Calculated properties

* TaN (P-6m2, #187), diffusion of interstitial bromine, ground state Br_N with the N atom pushed out, slow direction lying in (001): RPBE + harmonic transition-state theory on rescaled r2SCAN geometries and vibrations (remark: not checked against measurements; the small cell strains the interstitial, raising its energy; the small cell strains the saddle, raising its energy; a lower path may have been missed; most of the impurity would be trapped at vacancies, so a measured diffusivity would be lower; reaching this path from the most stable site may cost more) log10 of the diffusivity in m²/s (100 °C) -79.0, log10 of the diffusivity in m²/s (400 °C) -46.8, log10 of the diffusivity in m²/s (800 °C) -31.8, activation energy of diffusion (Arrhenius slope at 400 °C) 5.35 eV, log10 of the diffusion prefactor D0 in m²/s (400 °C) -6.7
* reaction [Mn(C$_3$H$_3$O$_4$)(H$_2$O)$_4$]⁺(aq) ⇌ [Mn(C$_3$H$_2$O$_4$)(H$_2$O)$_4$](aq) + H⁺(aq), ligand, in any protonation state: malonate: ωB97M-V/SMD//B3LYP-D4 with no outer waters and a literature proton hydration energy (remark: this method missed its lab check; the method's mean absolute error on like measurements is 4.1 log units) pKa at 25 °C 0.5, standard Gibbs energy of reaction at 25 °C 2.7 kJ/mol
* the intermediate in the aqueous cleavage of the Si-O bond of Si(OH)3-OAs(OH)2 (a cluster model of arsenic-doped oxide) by HO2⁻ (keeping its O-O bond), 3 further explicit waters, etchant at 1 mol/L, associative path; at this point: adduct: ωB97M-V/SMD//B3LYP-D4 Si-O Wiberg bond order (bond to the leaving group) 0.65, intrinsic atomic orbital charge on the central Si 1.83 e, intrinsic atomic orbital charge on the leaving O -0.94 e
* O-deficient, C-doped monoclinic ZrO$_2$ (P21/c), 1.56% of anion sites holding C and 1.56% of O sites empty for charge neutrality, Zr$_{32}$CO$_{62}$ supercell, cell shape and volume relaxed to zero stress: DFT (PBEsol) (remark: not checked against measurements) energy relative to the polar Pca21 phase -61.7 meV per formula unit
* TiAl$_3$ (I4/mmm, #139), vacancy-assisted rhenium migration, starting from Re_Al + V_Al, lowest-energy pair with Re moved to the Ti site: PBEsol on r2SCAN geometries (remark: not checked against measurements; the host rearranges differently round the pair and the lone vacancy) solute-vacancy binding energy (positive if they attract) 0.76 eV
* non-polar orthorhombic (Pbcn) HfO2 with N on 3.12% of the anion sites and F on 3.12% of the anion sites, Hf$_{32}$O$_{60}$N$_2$F$_2$ supercell, cell shape and volume relaxed to zero stress: r2SCAN+rVV10 volume per cation site 36.44 Å³
* amorphous indium-gallium oxide (2:1 In:Ga), Ga atom (bonded to 5 O at 1.87 to 2.07 Å), quenched structure 4, no defects: LAK on r2SCAN geometries (remark: such values missed their lab check; a learned potential made the glass) quadrupole coupling C_Q of ⁷¹Ga 29.9 MHz
* low quartz (SiO$_2$), (C$_\text{Si}$ + Al$_\text{Si}$) complex, most favourable atomic arrangement for each defect charge: hybrid DFT (HSE06) (remark: not checked against measurements) change in formation energy at a hydrostatic volume change of -1.5% (charge -1, Fermi level at the valence band top) -58 meV, change in formation energy at a hydrostatic volume change of +1.5% (charge -1, Fermi level at the valence band top) 56 meV, change in formation energy at -2% biaxial strain in the (001) plane (charge -1, Fermi level at the valence band top) -121 meV, change in formation energy at +2% biaxial strain in the (001) plane (charge -1, Fermi level at the valence band top) 106 meV, change in formation energy at -1% strain under uniaxial stress along [100] in the most favourable orientation (charge -1, Fermi level at the valence band top) -58 meV, change in formation energy at +1% strain under uniaxial stress along [100] in the most favourable orientation (charge -1, Fermi level at the valence band top) -21 meV
* the reaction cyclo[C(CHC)CHCHCHCH]* → cyclo[C(CHC)CCHCHCH]* + H* on Al-terminated Ni2Al3(10-11): harmonic transition-state theory on r2SCAN+rVV10//rev-vdW-DF2 (remark: the same calculation in rev-vdW-DF2 missed its lab check on barriers) log10 of the forward rate constant in s⁻¹ (200 °C) -1.2, log10 of the forward rate constant in s⁻¹ (300 °C) 1.4, log10 of the forward rate constant in s⁻¹ (400 °C) 3.2, log10 of the backward rate constant in s⁻¹ (300 °C, per site at unit coverages) 2.2
* Si vacancy on the Si/W-terminated (110) surface of C11b WSi$_2$, unreconstructed: DFT (r2SCAN) (remark: not checked against measurements; this ideal face wouldn't be stable in equilibrium) Vineyard attempt frequency (along [-110]) 9.4 THz, magnitude of the saddle's imaginary frequency (along [-110]) 1.3 THz
* monoclinic ZrO2 (P21/c), Cl on O's site next to Y on Zr's site, charge +1, spin 1/2, on the O site with 3 Zr at a mean 2.09 Å, about C1 symmetry, nucleus: Zr with 6 O at 2.02 to 2.30 Å and 1 Cl at 2.47 Å, 2.3 Å from the atom with the most spin: r2SCAN on HSE06 geometries (remark: this charge is never the stable one; the isotropic part is numerically unsure by about 3 MHz; the isotropic part lacks core polarization; in a test radical the isotropic part was over 25% off the all-electron value) isotropic ⁹¹Zr hyperfine coupling a 6.36 MHz
* gas-phase reaction Ir(hfac)(CO)$_2$ + NH$_3$ → IrH(hfac)(NH$_2$)(CO)$_2$, hfac: hexafluoroacetylacetonate: ωB97X-D3(BJ) N-H distance (broken bond, in the product) 2.57 Å, N-H Mayer bond order (broken bond, in the product) 0.00, Ir-N distance (new bond in the product) 2.02 Å, Ir-N Mayer bond order (new bond in the product) 0.86, Ir-H distance (new bond in the product) 1.57 Å, Ir-H Mayer bond order (new bond in the product) 0.88
* ZrSiO4 (I41/amd), interstitial Ni: DD-RSH-CAM (remark: a lower state may be missing; this method missed its lab check on levels) emission width at 300 K (hole capture at charge +1) 0.80 eV
* Al3Sc (Pm-3m), free-standing 1.3 nm thick (110) film, 9 atomic layers, both faces Al-terminated, with 4.2 H atoms/nm² adsorbed in an ordered layer on the top face, 300 K, current along [001]: RPBE on rescaled r2SCAN geometries (remark: not checked against measurements) ballistic conductance per width 9.45 G₀/nm, ballistic conductance per cross-sectional area 0.557 ×10¹⁵ S/m², ratio to the bulk's ballistic conductance per area 0.969, ratio to the bulk's conductivity (at the same constant relaxation time) 0.669, ratio to the clean film's ballistic conductance (along the same crystal direction) 0.915
* sinoite (Si$_2$N$_2$O), O$_\text{N}$ defect, μ$_{tot}$(q = 0) = 1 μB, μ$_{tot}$(q = -1) = 0 μB, q = -1 in a metastable atomic configuration: DFT (r2SCAN) (remark: one charge is never the lowest (negative U); such values missed their lab check) emission width at 0 K (hole capture at charge -1) 0.69 eV
* a-HfO$_2$ on a-InGa$_3$Zn$_2$O$_8$, O atom (bonded to 3 Hf at 2.01 to 2.17 Å; 3.9 Å from the defect's centre; 3.0 Å into the amorphous HfO2 from the interface) at an O vacancy with added 2 F (charge 0; 0.3 Å into the amorphous HfO2 from the interface) in a stack: r2SCAN ΔSCF on HSE06 geometries (remark: atoms' shifts narrowly missed their lab check; one small model of the interface) core-level O 1s binding-energy shift (relative to the mean line inside the amorphous HfO2 without the defect) -0.15 eV
* otherwise H-covered 3C-SiC(001)-2×1, reaction SiH2(g) + CH3* → CH2(SiH3)* (insertion in a surface bond) at a surface Si atom, a neighbouring Si bears H, 1.52 nm² cell: transition-state theory on HSE06-D3(BJ)//r2SCAN+rVV10 (remark: not checked against measurements) log10 of the rate constant of crossing the barrier in s⁻¹ (from the adsorbed state, 1100 °C) 10.1
* N on O's site with added F near the interface of amorphous HfO2 on amorphous In2O3, 2.3 Å into the amorphous In2O3 from interface 1: DFT (r2SCAN) (remark: one site in one model; a metastable level in HSE06; the glass itself may hold the carrier; includes a wider rearrangement of the stack; an unsure charge correction; its depth differs with its charge; the same calculation in HSE06 missed its lab check) transition level above valence band of amorphous In2O3 (+6/+5) 0.71 eV
* gas-phase dissociation Sb(tBu)Cl$_2$ → SbCl$_2$ + tBu: CCSD(T)//ωB97X-D3(BJ) (remark: not checked against measurements) bond dissociation energy at 0 K 2.32 eV
* Rh(CF$_3$C(O)CC(CF$_3$)O) moiety bound to the (100) face of elemental rhodium: optB88-vdW//rev-vdW-DF2 (remark: the same calculation in rev-vdW-DF2 missed its lab check; a bond is so stretched that an adsorbate may be little more than its pieces; a ligand is bound by another atom than usual) formation energy (against Rh(s), H2O(g), CH4(g), HF(g) and H2(g)) 8.81 eV
* oxidation of the Ge–H bond in the SiGe cluster model Ge(SiH$_3$)$_3$–H by H$_2$SO$_5$ in aqueous solution, concerted oxidation pathway, 3 extra explicit waters, 1 mol L⁻¹ pre-associated etchant: LC-ωPBE-D3(BJ)/SMD//B3LYP-D4 (remark: this method missed its lab check) Gibbs energy of the reactant complex relative to the separated reactants (25 °C) 34.2 kJ/mol, Gibbs energy of the transition state relative to the separated reactants (Ge-O forms, H-O forms, Ge-H breaks, O-O breaks and 2 H transfers, 25 °C) 138.5 kJ/mol, Gibbs energy of the product complex relative to the separated reactants (25 °C) -368.0 kJ/mol
* an O vacancy with added Cl near the interface of amorphous HfO2 on amorphous SiO2, 5.5 Å into the amorphous HfO2 from interface 1: hybrid DFT (HSE06) (remark: one site in one model) net spin moment (charge state 0) 1 μB, length of the Cl atom's shortest bond, to Hf (charge state 0) 2.506 Å, intrinsic atomic orbital (IAO) charge of the Cl atom (charge state 0) -0.17 e, largest Hirshfeld spin of one atom, on Hf (charge state 0) 0.35 μB
* reaction AlCpCl2* → AlCl2* + (Cp)* on Al-terminated NiAl(100): harmonic transition-state theory on r2SCAN+rVV10//rev-vdW-DF2 (remark: the same calculation in rev-vdW-DF2 missed its lab check on barriers; an adsorbate's ring lies on the surface, and has nearly left its metal) log10 of the forward rate constant in s⁻¹ (200 °C) 13.0, log10 of the forward rate constant in s⁻¹ (300 °C) 13.1, log10 of the forward rate constant in s⁻¹ (400 °C) 13.1
* GaN(0001) slab with F at three per four uppermost Ga atoms, after 1.0 N per nm² were each swapped for 3 F, A = 1.05 nm² per surface cell: r2SCAN+rVV10 (remark: a rebuilt layer, which a real surface needn't reach; from a provisional projection; the polar slab has an unscreened field) mean F-Ga ICOHP (added F bonded to 2 Ga) -3.62 eV, mean F-Ga bond order ICOBI (added F bonded to 2 Ga) 0.34